| compound | symmetry | system | theory | remark | result |
|---|---|---|---|---|---|
| tetragonal InZr₃CN₃ | P4/mmm, tetragonal | - | PBEsol | doubtful | density of states within about 0.4 eV of the Fermi energy 0.218 states/eV per atom |
| trigonal tin tungsten molybdenum sulfide (SnW₂MoS₈) | P3m1, trigonal | - | GFN1-xTB (tight binding) | - | density of states within about 0.4 eV of the Fermi energy 0.085 states/eV per atom |
| Heusler AlFe₂Mn | Fm3̄m, cubic | Mo_Fe defect, substitution level 1/16 | r2SCAN | not the ground state; doubtful | density of states within about 0.4 eV of the Fermi energy 0.931 states/eV per atom; spin polarization around the Fermi energy -43.52 %; net magnetic moment of the simulation cell (spin only) 56.94 μB; maximum local spin moment 2.792 μB |
| monoclinic Pt₃PdGe₂Si₂ | Pm, monoclinic | - | PBE | - | density of states within about 0.4 eV of the Fermi energy 0.273 states/eV per atom; mixing energy relative to Pd₂GeSi and Pt₂GeSi in the Pmn21 structure -12.74 meV atom⁻¹ |
| trigonal NbSiC₂ | P3m1, trigonal | Y_Nb defect (site 2 of 3), substitution level 1/9 | PBEsol | - | density of states within about 0.4 eV of the Fermi energy 0.301 states/eV per atom |
| Sn2Te2SSe | Cm | - | RPBE+D3+SOC | - | density of states within about 0.4 eV of the Fermi energy 0.371 states/eV per atom |
| cubic Ta-Mn-Ru-Al compound TaMnRuAl | F4̄3m, cubic | - | LDA | doubtful | density of states within about 0.4 eV of the Fermi energy 0.811 states/eV per atom; spin polarization around the Fermi energy -43.54 % |
| tetragonal ordered CdSe₀.₅S₀.₅ | P4/mmm, tetragonal | - | revPBE | doubtful | density of states within about 0.4 eV of the Fermi energy 0.105 states/eV per atom |
| orthorhombic Y-Cu compound YCu₂ | Imma, orthorhombic | V_Cu[0] defect, 24-atom simulation cell | r2SCAN | - | density of states within about 0.4 eV of the Fermi energy 0.604 states/eV per atom |
| monoclinic Mo₃TaS₆Se₂ | Pm, monoclinic | V_S[0] defect (site 5 of 6), 24-atom simulation cell | PBE+D3(BJ) | - | density of states within about 0.4 eV of the Fermi energy 0.349 states/eV per atom |
| trigonal MoSiC₂ | P3m1, trigonal | V_Mo[0] defect (site 2 of 2), 32-atom simulation cell | PBEsol | - | density of states within about 0.4 eV of the Fermi energy 0.417 states/eV per atom |
| monoclinic Ge₇C | C2/m, monoclinic | V_Ge[0] defect (site 1 of 5), 32-atom simulation cell | LDA | - | density of states within about 0.4 eV of the Fermi energy 0.174 states/eV per atom |
| TaTiGeSi3 | C2 | - | PBEsol | doubtful: the average over energy may be far from the value at the Fermi level itself, and can even change the other way | density of states within about 0.4 eV of the Fermi energy 0.303 states/eV per atom |
| orthorhombic MgB₂Si₂ | Pnnm, orthorhombic | N_Si defect, doped with 12.5% nitrogen | PBEsol | - | density of states within about 0.4 eV of the Fermi energy 0.298 states/eV per atom |
| tetragonal zirconium titanium nitride (ZrTi₂N₃) | I4/mmm, tetragonal | - | SCAN | - | density of states within about 0.4 eV of the Fermi energy 0.387 states/eV per atom |
| Bi2Pd | I4/mmm | neutral Bi-on-Pd antisite, under -1.2% of biaxial strain in the (001) plane, 27-atom cell | r2SCAN+SOC | - | density of states within about 0.4 eV of the Fermi energy 0.447 states/eV per atom |
| tetragonal rubidium palladium silver fluoride (Rb₂PdAgF₆) | I4/mmm, tetragonal | V_Rb[0] defect, 30-atom simulation cell | r2SCAN | doubtful: this method may have relaxed the cell to another structure than the given one | density of states within about 0.4 eV of the Fermi energy 0.232 states/eV per atom |
| trigonal Si₃GeSn₂ | P3m1, trigonal | Si_Ge[0] defect, 24-atom simulation cell | PBE | - | density of states within about 0.4 eV of the Fermi energy 0.089 states/eV per atom |
| cubic Ni (nickel) | Fm3̄m, cubic | Ru_Ni defect, substitution level 1/27 | PBE | - | density of states within about 0.4 eV of the Fermi energy 1.512 states/eV per atom; spin polarization around the Fermi energy -59.14 %; maximum local spin moment 1.105 μB |
| ZrNbCN | R3m | - | PBEsol | - | density of states within about 0.4 eV of the Fermi energy 0.326 states/eV per atom |
| PbZrSe2S | Cm | - | LDA | doubtful: the average over energy may be far from the value at the Fermi level itself, and can even change the other way | density of states within about 0.4 eV of the Fermi energy 0.258 states/eV per atom |
| Heusler SnAg₂Li | Fm3̄m, cubic | Hf_Sn defect, substitution level 1/8 | r2SCAN | - | density of states within about 0.4 eV of the Fermi energy 0.276 states/eV per atom |
| monoclinic Pt-Li-Pd compound Pt₆Li₃Pd | Pm, monoclinic | - | optB88-vdW | - | density of states within about 0.4 eV of the Fermi energy 0.690 states/eV per atom |
| cubic Ti-Co-Al compound TiCo₄Al | F4̄3m, cubic | - | r2SCAN | - | density of states within about 0.4 eV of the Fermi energy 1.222 states/eV per atom |
| rhombohedral B₂CTe | R3m, rhombohedral | - | LDA | - | density of states within about 0.4 eV of the Fermi energy 0.206 states/eV per atom |
| hexagonal niobium tungsten selenide (NbWSe₄) | P6̄m2, hexagonal | V_W[0] defect, 24-atom simulation cell | PBE+D3(BJ) | - | density of states within about 0.4 eV of the Fermi energy 0.720 states/eV per atom |
| monoclinic ordered W₀.₃₇₅Mo₀.₆₂₅ | C2/m, monoclinic | - | PBEsol | - | density of states within about 0.4 eV of the Fermi energy 0.583 states/eV per atom |
| monoclinic ordered W₀.₅Mo₀.₅Si₂ | C2/m, monoclinic | - | PBE | - | density of states within about 0.4 eV of the Fermi energy 0.124 states/eV per atom |
| orthorhombic niobium molybdenum selenide (NbMo₃Se₈) | Pmm2, orthorhombic | - | rVV10 | - | density of states within about 0.4 eV of the Fermi energy 0.364 states/eV per atom |
| rhombohedral Au-Ga-Al compound AuGaAl | R3̄m, rhombohedral | V_Ga[0] defect, 24-atom simulation cell | PBEsol | - | density of states within about 0.4 eV of the Fermi energy 0.345 states/eV per atom |
| tetragonal InBi (indium bismuthide) | P4/nmm, tetragonal | Sn_Bi defect, doped with 25% tin | revPBE | - | density of states within about 0.4 eV of the Fermi energy 0.430 states/eV per atom |
| cubic Ta-Co compound TaCo₂ | Fd3̄m, cubic | Fe_Co defect, substitution level 1/16 | PBE | - | density of states within about 0.4 eV of the Fermi energy 1.355 states/eV per atom; spin polarization around the Fermi energy -13.12 %; maximum local spin moment 1.663 μB |